DFT results

SCAN predicts that orthorhombic In5P3S3 (Pmm2) (remark: doubtful: it includes the strain energy of another functional's geometry) has an enthalpy of formation of -0.5 eV atom⁻¹. PBEsol predicts that trigonal La3In2Ge (P-3m1) has an enthalpy of formation of -0.6 eV atom⁻¹. HSE06 predicts that Y2Sc2BiTe3 (Cmmm) has an enthalpy of formation of -1.3 eV atom⁻¹. r2SCAN gives monoclinic Al4Se5S (Cm) an enthalpy of formation of -1.0 eV atom⁻¹. PBEsol predicts that orthorhombic V3Pt5 (Amm2) has an enthalpy of formation of -0.5 eV atom⁻¹. PBEsol gives monoclinic Sr4Ca2SnGeTe8 (C2/m) an enthalpy of formation of -1.3 eV atom⁻¹. r2SCAN gives orthorhombic Zr6AlGaSe2 (Amm2) an enthalpy of formation of -0.8 eV atom⁻¹. MACE-MPA-0 (machine-learned potential) gives tetragonal BaSr2Zn (P4/mmm) an enthalpy of formation of -0.1 eV atom⁻¹. r2SCAN gives Zn3PbSe4 (Pm-3m) an enthalpy of formation of -0.4 eV atom⁻¹. PET-OMAD-S (machine-learned potential) gives monoclinic ZrNbSe3Te (Pm) (remark: doubtful: it includes the strain energy of another functional's geometry) an enthalpy of formation of -1.0 eV atom⁻¹. r2SCAN gives Ba5Cr5O14 (P-3m1) (remark: not the ground state) an enthalpy of formation of -2.7 eV atom⁻¹. LDA predicts that monoclinic Zr2Ti3RuN6 (C2/m) has an enthalpy of formation of -1.7 eV atom⁻¹. r2SCAN gives tetragonal Ba2La4Sb3O2 (I4/mmm) an enthalpy of formation of -2.0 eV atom⁻¹. MACE-MPA-0 (machine-learned potential) gives delta-Pd2Al3 (P-3m1) an enthalpy of formation of -0.8 eV atom⁻¹. optB88-vdW gives monoclinic ZrPt4S5Se5 (Cm) (remark: doubtful: it includes the strain energy of another functional's geometry) an enthalpy of formation of -0.7 eV atom⁻¹. rMS-RPBEl predicts that monoclinic Sr2Pd2In3 (C2/m) (remark: doubtful: it includes the strain energy of another functional's geometry) has an enthalpy of formation of -0.6 eV atom⁻¹. r²SCAN+D3(BJ) gives orthorhombic Pd6CuAl2 (Fmmm) an enthalpy of formation of -0.6 eV atom⁻¹. PBEsol gives monoclinic Ga5AlN5P (Cm) an enthalpy of formation of -0.6 eV atom⁻¹. HSE06 gives tetragonal BaPd2GaSb (P4/nmm) (remark: doubtful: it includes the strain energy of another functional's geometry) an enthalpy of formation of -0.9 eV atom⁻¹. r2SCAN gives trigonal germanium diselenide (P3121) an enthalpy of formation of -0.2 eV atom⁻¹. In experiments on GeSe2 (phase not stated), the formation enthalpy is -90 kJ/mol (298 K). PBEsol gives Np2Rh2In (P4/mbm) an enthalpy of formation of -0.1 eV atom⁻¹. HSE06 predicts that cubic MnRhCoGa (F-43m) (remark: doubtful: it includes the strain energy of another functional's geometry) has an enthalpy of formation of -0.5 eV atom⁻¹. HSE06 predicts that PdPt2Sb2 (R-3m) (remark: doubtful: it includes the strain energy of another functional's geometry) has an enthalpy of formation of -0.6 eV atom⁻¹. MS2 gives SrMgZnSb2O8 (P3) an enthalpy of formation of -1.9 eV atom⁻¹. HSE06 predicts that monoclinic Ti2WCu4Al (P21/m) (remark: doubtful: it includes the strain energy of another functional's geometry) has an enthalpy of formation of 0.0 eV atom⁻¹. HSE06 predicts that MgAlGaSnAs4 (I-4) has an enthalpy of formation of -0.5 eV atom⁻¹. PBEsol gives AlInV2O8 (C2/m) an enthalpy of formation of -2.4 eV atom⁻¹. LDA gives tetragonal Ba2IrCuS6 (I4/m) (remark: doubtful: it includes the strain energy of another functional's geometry) an enthalpy of formation of -1.1 eV atom⁻¹. rev-vdW-DF2 gives Cd4Zn4S3Se5 (P3m1) an enthalpy of formation of -0.7 eV atom⁻¹. LDA predicts that monoclinic Cd6Te3S2Se (Cm) (remark: doubtful: it includes the strain energy of another functional's geometry) has an enthalpy of formation of -0.4 eV atom⁻¹. MACE-MPA-0 (machine-learned potential) gives tetragonal Cs3TaO4 (I-42m) an enthalpy of formation of -2.3 eV atom⁻¹. HSE06 predicts that tetragonal MgTiPdIn (P4mm) has an enthalpy of formation of -0.4 eV atom⁻¹.